DFT results

* CaPtGe (P21/c): r2SCAN unit-cell parameter a 6.051 Å, cell length b 5.926 Å, cell parameter along the c axis 7.861 Å, density ρ 8.211 g/cm3, ⟨d_NN⟩ 2.604 Å, β angle of the conventional unit cell 118.0 degrees
* full-Heusler FeCo2Ge, substitutional Mo impurity at the Co site (Mo_Co), site fraction 1/16: r2SCAN unit-cell parameter a 5.732 Å, mean dopant-site bond length (CN = 8) 2.536 Å, change in average atomic volume 1.477 %
* Eu2O2S (P-3m1), (11-20) surface, 7.7 Å film: PBEsol magnetic moment 2.40 μ_B/atom
* RbMnI3 (P-1), neutral I vacancy defect (v_I) (2-fold site), 30 atoms per supercell: HSE06 theoretical energy gap between occupied and unoccupied states 2.237 eV, total spin moment per cell 1 μB, largest local magnetic moment (spin contribution) 4.649 μB
* Sc2AuAg3 (P4mm): HSE06 density of states N(E) averaged over approximately E_F ± 0.4 eV 0.312 states/eV per atom
* Y2PtZn5 (P21/m): r2SCAN unit-cell parameter a 4.140 Å, cell length b 8.881 Å, cell parameter along the c axis 8.267 Å
* Rb4HCl2Br (P2/m), neutral Cl vacancy defect (v_Cl) (site 1 of 2), 32 atoms per supercell: r2SCAN total spin moment per cell 1 μB, largest local magnetic moment (spin contribution) 0.023 μB
* (100) CaPd2GeSi surface (I4mm), slab thickness = 6.3 Å: HSE06 (remark: doubtful: it includes the strain energy of another functional's geometry) surface energy γ 1.13 J/m^2
* (110) BaGeP2 surface (I-42d), slab thickness = 5.1 Å: HSE06+BSE E_B of the lowest-lying direct exciton 0.908 eV, lowest optically allowed excitonic transition energy 1.231 eV
* Ni2GeO4 (Fd-3m), Cl substituting for O, 1 in 32: HSE06 theoretical widest band gap in the vicinity of the Fermi level 1.305 eV, theoretical energy gap between occupied and unoccupied states 1.020 eV, total spin moment per cell 31 μB, largest local magnetic moment (spin contribution) 1.741 μB
* TmPtP (P-6m2): PBEsol formation enthalpy -1.26 eV/atom
* (10-10) Mn5Rh surface (P-62m), slab thickness = 3.8 Å: PBEsol (remark: doubtful: the cells may differ in a second way, such as a distortion that only some of them made, so their differences needn't come from the stated change) magnetic moment 2.68 μ_B/atom
* Cs2SnCl2At2 (I4/mmm), substitutional F impurity at the Cl site (F_Cl), site fraction 1/10: HSE06 cell parameter along the c axis 19.73 Å, mean dopant-site bond length (CN = 2) 2.309 Å, change in average atomic volume -1.709 %
* Mg3WPt12 (P4/mmm): WC density of states N(E) averaged over approximately E_F ± 0.4 eV 0.696 states/eV per atom
* chalcopyrite silver gallium selenide, substitutional Te impurity at the Ga site (Te_Ga), with 10% tellurium: r2SCAN total spin moment per cell 1 μB, largest local magnetic moment (spin contribution) 0.285 μB
* (110) Sr3In4Ge2 surface (C2/m), slab thickness = 8.6 Å: r2SCAN density of states N(E) averaged over approximately E_F ± 0.2 eV 0.374 states/eV per atom